Calculated properties

compound & space group & system & functional & remark & result & experiment \\
\hline
PdV2O6 & P-1 & temperature: 300 & r²SCAN+U & - & lattice thermal conductivity along the most conductive direction at 300 K (BTE, r2SCAN+U) 10.67 W/mK; r2SCAN+U BTE mean phonon thermal conductivity at 300 K neglecting phonon-isotope scattering 8.08 W/mK; r2SCAN+U BTE 4ph share of heat-carrying phonon scattering at T = 300 K 7.8 %; Λ$_{50}$ (r2SCAN+U phonon BTE, 300 K) 12.1 nm; r2SCAN+U phonon thermal conductivity in the a direction at 300 K from Boltzmann transport theory 9.03 W/mK; b-axis lattice thermal conductivity κ$_l$ at T = 300 K from Boltzmann transport theory at the r²SCAN+U level 9.83 W/mK & - \\
Mg$_3$WO$_6$ (magnesium tungsten oxide) & #148 & temperature: 300 & r²SCAN+U & - & lattice thermal conductivity along the most conductive direction at 300 K (BTE, r2SCAN+U) 3.78 W/mK; r2SCAN+U BTE mean phonon thermal conductivity at 300 K neglecting phonon-isotope scattering 3.66 W/mK; r2SCAN+U BTE 4ph share of heat-carrying phonon scattering at T = 300 K 8.9 %; Λ$_{50}$ (r2SCAN+U phonon BTE, 300 K) 28.8 nm; r2SCAN+U phonon thermal conductivity in the a direction at 300 K from Boltzmann transport theory 3.78 W/mK; b-axis lattice thermal conductivity κ$_l$ at T = 300 K from Boltzmann transport theory at the r²SCAN+U level 3.78 W/mK & - \\
TiV2O4 & Cmmm & temperature: 300 & r²SCAN+U & without scattering by spins & lattice thermal conductivity along the most conductive direction at 300 K (BTE, r2SCAN+U) 21.77 W/mK; r2SCAN+U BTE mean phonon thermal conductivity at 300 K neglecting phonon-isotope scattering 13.64 W/mK; r2SCAN+U phonon thermal conductivity in the a direction at 300 K from Boltzmann transport theory 10.27 W/mK; b-axis lattice thermal conductivity κ$_l$ at T = 300 K from Boltzmann transport theory at the r²SCAN+U level 8.73 W/mK; phonon thermal conductivity in the c direction at 300 K from the BTE with r2SCAN+U force constants 21.77 W/mK & - \\
LaMoO$_3$ (lanthanum molybdenum oxide) & #62 & temperature: 300, grain: 50 & r²SCAN+U & without scattering by spins & lattice thermal conductivity along the most conductive direction at 300 K (BTE, r2SCAN+U) 5.41 W/mK; r2SCAN+U BTE mean phonon thermal conductivity at 300 K neglecting phonon-isotope scattering 5.29 W/mK; r2SCAN+U phonon thermal conductivity in the a direction at 300 K from Boltzmann transport theory 5.30 W/mK; b-axis lattice thermal conductivity κ$_l$ at T = 300 K from Boltzmann transport theory at the r²SCAN+U level 5.02 W/mK; phonon thermal conductivity in the c direction at 300 K from the BTE with r2SCAN+U force constants 5.41 W/mK & - \\
Cu2NiTeO6 & Ibca & temperature: 300 & r²SCAN+U & without scattering by spins & lattice thermal conductivity along the most conductive direction at 300 K (BTE, r2SCAN+U) 1.54 W/mK; r2SCAN+U BTE mean phonon thermal conductivity at 300 K neglecting phonon-isotope scattering 1.53 W/mK; r2SCAN+U phonon thermal conductivity in the a direction at 300 K from Boltzmann transport theory 1.54 W/mK; b-axis lattice thermal conductivity κ$_l$ at T = 300 K from Boltzmann transport theory at the r²SCAN+U level 1.51 W/mK; phonon thermal conductivity in the c direction at 300 K from the BTE with r2SCAN+U force constants 1.53 W/mK & - \\
perovskite scandium chromite & - & temperature: 300 & r²SCAN+U & without scattering by spins & lattice thermal conductivity along the most conductive direction at 300 K (BTE, r2SCAN+U) 6.67 W/mK; r2SCAN+U BTE mean phonon thermal conductivity at 300 K neglecting phonon-isotope scattering 5.97 W/mK; r2SCAN+U phonon thermal conductivity in the a direction at 300 K from Boltzmann transport theory 6.67 W/mK; b-axis lattice thermal conductivity κ$_l$ at T = 300 K from Boltzmann transport theory at the r²SCAN+U level 5.78 W/mK; phonon thermal conductivity in the c direction at 300 K from the BTE with r2SCAN+U force constants 5.36 W/mK & - \\
NiZnGe$_2$O$_6$ & #146 & temperature: 300 & r²SCAN+U & without scattering by spins & lattice thermal conductivity along the most conductive direction at 300 K (BTE, r2SCAN+U) 12.25 W/mK; r2SCAN+U BTE mean phonon thermal conductivity at 300 K neglecting phonon-isotope scattering 11.68 W/mK; r2SCAN+U phonon thermal conductivity in the a direction at 300 K from Boltzmann transport theory 12.25 W/mK; b-axis lattice thermal conductivity κ$_l$ at T = 300 K from Boltzmann transport theory at the r²SCAN+U level 12.25 W/mK; phonon thermal conductivity in the c direction at 300 K from the BTE with r2SCAN+U force constants 9.84 W/mK & - \\
CuHgMn$_2$O$_6$ (copper mercury manganese oxide) & #1 & temperature: 300 & r²SCAN+U & without scattering by spins & lattice thermal conductivity along the most conductive direction at 300 K (BTE, r2SCAN+U) 3.87 W/mK; r2SCAN+U BTE mean phonon thermal conductivity at 300 K neglecting phonon-isotope scattering 3.11 W/mK; r2SCAN+U phonon thermal conductivity in the a direction at 300 K from Boltzmann transport theory 2.62 W/mK; b-axis lattice thermal conductivity κ$_l$ at T = 300 K from Boltzmann transport theory at the r²SCAN+U level 2.56 W/mK; phonon thermal conductivity in the c direction at 300 K from the BTE with r2SCAN+U force constants 2.04 W/mK & - \\
Sc$_2$MoO$_6$ (scandium molybdenum oxide) & #150 & temperature: 300 & r²SCAN+U & - & lattice thermal conductivity along the most conductive direction at 300 K (BTE, r2SCAN+U) 3.07 W/mK; r2SCAN+U BTE mean phonon thermal conductivity at 300 K neglecting phonon-isotope scattering 2.96 W/mK; r2SCAN+U BTE 4ph share of heat-carrying phonon scattering at T = 300 K 8.0 %; Λ$_{50}$ (r2SCAN+U phonon BTE, 300 K) 20.0 nm; r2SCAN+U phonon thermal conductivity in the a direction at 300 K from Boltzmann transport theory 2.88 W/mK; b-axis lattice thermal conductivity κ$_l$ at T = 300 K from Boltzmann transport theory at the r²SCAN+U level 2.88 W/mK & - \\
tetragonal SrTiO3 & I4/mcm & temperature: 300 & r²SCAN+U & - & lattice thermal conductivity along the most conductive direction at 300 K (BTE, r2SCAN+U) 6.11 W/mK; r2SCAN+U BTE mean phonon thermal conductivity at 300 K neglecting phonon-isotope scattering 5.92 W/mK; r2SCAN+U BTE 4ph share of heat-carrying phonon scattering at T = 300 K 18.3 %; Λ$_{50}$ (r2SCAN+U phonon BTE, 300 K) 2.1 nm; r2SCAN+U phonon thermal conductivity in the a direction at 300 K from Boltzmann transport theory 5.80 W/mK; b-axis lattice thermal conductivity κ$_l$ at T = 300 K from Boltzmann transport theory at the r²SCAN+U level 5.80 W/mK & SrTiO3 (cubic, Pm-3m): thermal conductivity 11.2 W/(m K) (single crystal, 300 K) \\
Gd$_3$CuO$_6$ (gadolinium copper oxide) & #2 & temperature: 300 & r²SCAN+U & without scattering by spins & lattice thermal conductivity along the most conductive direction at 300 K (BTE, r2SCAN+U) 4.00 W/mK; r2SCAN+U BTE mean phonon thermal conductivity at 300 K neglecting phonon-isotope scattering 3.64 W/mK; r2SCAN+U phonon thermal conductivity in the a direction at 300 K from Boltzmann transport theory 3.88 W/mK; b-axis lattice thermal conductivity κ$_l$ at T = 300 K from Boltzmann transport theory at the r²SCAN+U level 3.97 W/mK; phonon thermal conductivity in the c direction at 300 K from the BTE with r2SCAN+U force constants 3.08 W/mK & - \\
Cu$_3$MgFe$_2$O$_8$ (copper magnesium iron oxide) & #12 & temperature: 300, grain: 20 & r²SCAN+U & without scattering by electrons or spins & lattice thermal conductivity along the most conductive direction at 300 K (BTE, r2SCAN+U) 19.39 W/mK; r2SCAN+U BTE mean phonon thermal conductivity at 300 K neglecting phonon-isotope scattering 17.87 W/mK; r2SCAN+U phonon thermal conductivity in the a direction at 300 K from Boltzmann transport theory 15.22 W/mK; b-axis lattice thermal conductivity κ$_l$ at T = 300 K from Boltzmann transport theory at the r²SCAN+U level 19.39 W/mK; phonon thermal conductivity in the c direction at 300 K from the BTE with r2SCAN+U force constants 18.60 W/mK & - \\